{"compound": "the gas-phase dissociative ionization e⁻ + IrH2F → IrH2⁺ + F + 2 e⁻", "method": "PBE0-D3(BJ)//ωB97X-D3(BJ)", "remark": "not checked against measurements", "thermochemical threshold energy at 0 K [eV]": 12.70}
{"compound": "amorphous In-Ga oxide (In:Ga = 1:5)", "system": "O atom (bonded to 1 In and 2 Ga at 1.86 to 2.16 Å), defect-free, quenched sample 2", "method": "LAK on r2SCAN geometries", "remark": "such values missed their lab check; a learned potential made the glass", "quadrupole coupling C_Q of ¹⁷O [MHz]": 5.30}
{"compound": "gas-phase reaction SnMe3(OEt) → SnHMe3 + MeCHO", "method": "transition-state theory on PBE0-D3(BJ)", "remark": "not checked against measurements", "log10 of the high-pressure rate constant in s⁻¹ (200 °C)": -8.7, "log10 of the high-pressure rate constant in s⁻¹ (300 °C)": -4.8, "log10 of the high-pressure rate constant in s⁻¹ (400 °C)": -2.1}
{"compound": "RuO(C₂H₄)F₃(a) → RuOF₃(a) + C₂H₄(a) on the ruthenium (0001) surface", "method": "rev-vdW-DF2", "remark": "this method missed its lab check; only an estimate, as no saddle converged; further bonds break past the saddle", "activation barrier from the adsorbed reactant [eV]": 0.43}
{"compound": "Zr segregated at the Σ9 (221)[11̄0] symmetric tilt grain boundary in bcc Mo", "system": "most stable site, solute coverage of 1 atom per 0.89 nm²", "method": "r²SCAN", "shortest Zr-Mo distance from the solute [Å]": 2.80, "Bader charge of the Zr solute [e]": 1.38, "Voronoi volume of the Zr solute [Å³]": 19.9}
{"compound": "bare Cu(111)", "system": "reaction Zr(NMe2)4 → C8H23N4Zr* + H* (by C-H scission; Zr(NMe2)4 = tetrakis(dimethylamido)zirconium) at a full inhibitor layer of butanethiol (bound by BuSH → C4H9S* + ½ H2; 6.1 per nm²), less one molecule per cell,, 1.48 nm² cell, gas at 10 Pa", "method": "transition-state theory on rev-vdW-DF2//r2SCAN+rVV10", "remark": "not checked against measurements; a product has no bond to the surface, and might desorb; with estimated vibrations", "log10 of the net rate per site in s⁻¹, ignoring competing reactions (150 °C)": -29.7, "log10 of the net rate per site in s⁻¹, ignoring competing reactions (250 °C)": -24.9, "log10 of the net rate per site in s⁻¹, ignoring competing reactions (350 °C)": -21.6}
{"compound": "a-InGaZnO (In:Ga:Zn = 5:1:3)", "system": "Zn atom (bonded to 3 O; to 4 O without the defect; 2.38 Å from the defect) at an O vacancy (charge +2; the missing O was bonded to 1 Ga and 2 Zn; nearest metals Zn at 2.4 Å, Ga at 2.5 Å, Zn at 2.7 Å, Zn at 3.0 Å and Zn at 3.4 Å)", "method": "r²SCAN", "remark": "not checked against measurements; a learned potential made the glass; includes a lasting rearrangement of the glass; without the cell's charged background, about 0.2 eV higher per unit of positive charge; with the core hole its sign may differ", "initial-state Zn 1s binding-energy shift (relative to its element's mean in the defect-free film) [eV]": 0.68, "initial-state Zn 1s binding-energy shift (relative to the same atom without the defect) [eV]": 0.99}
{"compound": "a-InGaZnO (In:Ga:Zn = 1:3:6)", "system": "Ga atom (bonded to 4 O; 3.99 Å from the defect) at interstitial H (charge +1; as a hydroxyl; nearest metals Zn at 2.5 Å, Zn at 2.5 Å, Zn at 2.5 Å, In at 2.6 Å and Zn at 3.1 Å)", "method": "r²SCAN", "remark": "such values missed their lab check; a learned potential made the glass; the sign means little, as η is near 1", "quadrupole coupling C_Q of ⁷¹Ga [MHz]": -18.1, "field-gradient asymmetry η": 0.93}
{"compound": "amorphous SiO2 with 4.1 OH per nm²", "system": "reaction SiMe(NMe2)3 → SiC7H21N3(H)* (in which the surface's O-H bond parts, with what it took from the surface in brackets; SiMe(NMe2)3 = tris(dimethylamino)(methyl)silane), 1.45 nm² cell", "method": "HSE06-D3(BJ)//r2SCAN+rVV10", "remark": "not checked against measurements; one patch of a glass that a learned potential made; the reference surface relaxed to a lower form; the slab has a lower form", "reaction energy (from the separated reactants to the adsorbed products) [eV]": -1.50}
{"compound": "BuSH adsorbed on bare Rh(111)", "system": "intact molecule, surface coverage 1.01 nm^-2", "method": "vdW-DF2", "remark": "the same calculation in r2SCAN+rVV10 missed its lab check; at best metastable, as a reacted form is lower in r2SCAN+rVV10", "adsorption energy (negative if bound) [eV]": -0.91}
{"compound": "clean Au(111)", "system": "ordered monolayer of the phosphonic acid C12H27O3P (R-PO(OH)2 → RPO3* + H2, R = dodecyl), packing density 3.43 molecules/nm², 1 per supercell", "method": "rev-vdW-DF2", "remark": "this kind of calculation missed its lab check; such tilts were far too large; without the herringbone reconstruction", "tilt of the tails from the surface normal [degrees]": 50}
{"compound": "transition state of the gas-phase ligand exchange Ir(MeCp)(chd) + AlH3 → IrH(chd) + AlH2(MeCp)", "system": "singlet path, step 1 of 2; chd: 1,3-cyclohexadiene", "method": "ωB97X-D3(BJ)", "magnitude of the imaginary frequency [cm-1]": 315, "Ir-Al distance (additional bond between the two reactants) [Å]": 2.78, "Ir-Al Mayer bond order (additional bond between the two reactants)": 0.28, "total Hirshfeld charge on the first reactant's atoms [e]": 0.26}
{"compound": "Ir(211) with adsorbed CCHCHCHC(C)O", "method": "rev-vdW-DF2", "shortest bond from adsorbate C to surface Ir [Å]": 2.00, "longest C-C bond length within the adsorbate [Å]": 1.51, "C-O bond length within the adsorbate [Å]": 1.22}
{"compound": "a-InGaZnO (In:Ga:Zn = 4:1:1)", "system": "H atom (neighbours In at 1.80 Å (which has 4 O), In at 2.35 Å (4 O); nearest O at 2.66 and 2.70 Å) at an O vacancy holding one H (charge 0; as H on metal; the missing O was bonded to 3 In and 1 Ga; nearest metals In at 2.1 Å, In at 2.4 Å, Ga at 2.6 Å, In at 3.0 Å and In at 3.0 Å)", "method": "HSE06 on r2SCAN geometries", "remark": "not checked against measurements; a learned potential made the glass; this form is never the stable one in HSE06", "isotropic ¹H hyperfine coupling [MHz]": 44.9, "principal ¹H hyperfine value (smallest in size) [MHz]": 41.8, "principal ¹H hyperfine value (middle in size) [MHz]": 42.7, "principal ¹H hyperfine value (largest in size) [MHz]": 50.1}
{"compound": "gaseous GeMeBr2", "system": "name: dibromo(methyl)germanium", "method": "ωB97M-V without VV10//ωB97X-D3(BJ)", "dipole moment [D]": 2.57}
{"compound": "bare TiN(100) slab", "system": "reaction [CHO2]* + MoO2Cl2 → Cl* + [CHO2]MoO2Cl* at a full inhibitor layer of HCOOH (bound by HCOOH → CHO2* + ½ H2; 5.6 per nm²), less one molecule per cell,, 1.78 nm² of surface per supercell", "method": "rev-vdW-DF2//r2SCAN+rVV10", "remark": "not checked against measurements", "transition-state energy (relative to the separated reactants) [eV]": -0.67, "activation barrier (from the adsorbed state) [eV]": 0.92, "reaction energy (from the separated reactants to the adsorbed products) [eV]": -1.00}
{"compound": "gas-phase electron-impact dissociative ionization SbH₂(SH) + e⁻ → SH⁺ + SbH₂ + 2e⁻", "method": "CCSD(T)//ωB97X-D3(BJ)", "remark": "not checked against measurements", "thermochemical threshold energy at 0 K [eV]": 12.81}
{"compound": "(111) HfSi surface", "space_group": "Pnma", "system": "outer planes as cut: Si/Hf/Si/Si at depths of 0.0/0.1/0.8/1.2 Å, axes: 6.9 × 3.8 × 5.2 Å", "method": "r2SCAN+rVV10//rev-vdW-DF2", "remark": "not checked against measurements", "surface energy (at mid-range chemical potentials) [J/m²]": 2.53}
{"compound": "CH₃CH₂CH adspecies on the Si termination of TaSi₂(101̄2)", "method": "rev-vdW-DF2", "net Bader charge on the adsorbate [e]": -1.30, "work function change on adsorption (one adsorbate per 1.53 nm²) [eV]": -0.30, "highest harmonic wavenumber of the adsorbate [cm-1]": 3013}
{"compound": "HfSiO4", "space_group": "I41/amd", "system": "vacancy of Hf, charge +2, spin 1, about C2 symmetry, nucleus: Si with 4 O at 1.57 to 1.72 Å, 3.37 Å from the atom with the most spin, mean of 2 alike", "method": "HSE06", "remark": "the state is in doubt; the isotropic part lacks core polarization", "principal ²⁹Si hyperfine value (smallest in size) [MHz]": -0.08, "principal ²⁹Si hyperfine value (middle in size) [MHz]": 0.52, "principal ²⁹Si hyperfine value (largest in size) [MHz]": 0.60}
{"compound": "W_Ga + F near the interface of amorphous Al₂O₃ on amorphous InGaZnO₄", "system": "distance from interface 1 into the amorphous InGaZnO₄: 0.5 Å", "method": "r²SCAN", "remark": "one site in one model; includes a wider rearrangement of the stack; not checked against measurements", "passivation reaction energy (negative if exothermic) exchanging atoms with F2 molecules (Fermi level at mid-gap of amorphous InGaZnO4) [eV]": -2.56, "passivation reaction energy (negative if exothermic) from HF, releasing 1/2 H2 (Fermi level at mid-gap of amorphous InGaZnO4) [eV]": 0.26}
{"compound": "beta-Si₃N₄", "system": "erbium at the silicon position, at the chemical-potential limit giving the lowest formation energy, Δμ(Er) = -3.07 eV, Δμ(Si) = -1.6 eV (elemental references)", "method": "r2SCAN with HSE06 band edges", "remark": "not converged with the cell's size; the guest's 4f shell is frozen; not checked against measurements", "formation energy with Fermi level at valence band top (charge 0) [eV]": 5.09, "formation energy with Fermi level at valence band top (charge -1) [eV]": 5.89, "formation energy with Fermi level in mid gap [eV]": 3.01}
{"compound": "CaAuIn2", "space_group": "Cmcm", "system": "r2SCAN structure, axes a < c < b", "method": "LAK", "product ρλ of resistivity and mean free path (constant mean free path, along a) [×10⁻¹⁶ Ω m²]": 17.0, "product ρλ of resistivity and mean free path (constant mean free path, along b) [×10⁻¹⁶ Ω m²]": 24.1, "product ρλ of resistivity and mean free path (constant mean free path, along c) [×10⁻¹⁶ Ω m²]": 22.1, "product ρλ of resistivity and mean free path (constant mean free path, from the conductivity's mean over directions) [×10⁻¹⁶ Ω m²]": 20.6}
{"compound": "gas-phase dissociative electron attachment e⁻ + ZnMe(CH2SiMe3) → Zn(CH2SiMe3) + CH3⁻", "method": "r2SCAN-D4//ωB97X-D3(BJ)", "remark": "not checked against measurements", "thermochemical threshold energy at 0 K [eV]": 3.05}